Simulation summary

4H-CSi, defect pair of a C-on-Si antisite and a C-on-Si antisite (C_{Si}–C_{Si}), 4H polytype, charge +1, spin 1/2, on the quasi-cubic site of Si and the quasi-cubic site of Si, about C1 symmetry, nucleus: C with 1 C at 1.66 Å and 3 Si at 1.92 to 1.94 Å, 2.51 Å from the atom with the most spin; HSE06 hybrid DFT; ¹³C isotropic hyperfine parameter a_iso: 51.2 MHz; ¹³C anisotropic hyperfine parameter b (A∥ = a + 2b): 5.74 MHz; Voronoi spin population of the atom: 0.055 electrons; s-orbital spin population in the atom's PAW sphere: 0.008 electrons; net p-electron spin within the atom's projector augmented-wave sphere: 0.030 electrons
C in Fd-3m, Au substitutional (Au_{C}), charge -1, spin 1, about C3v symmetry, nucleus: C with 4 C at 1.50 to 1.57 Å, 2.57 Å from the atom with the most spin, mean of 6 alike; DD-PBE0 on HSE06 geometries; ¹³C isotropic hyperfine parameter a_iso: -5.72 MHz; ¹³C anisotropic hyperfine parameter b (A∥ = a + 2b): -0.52 MHz; Voronoi spin population of the atom: 0.010 electrons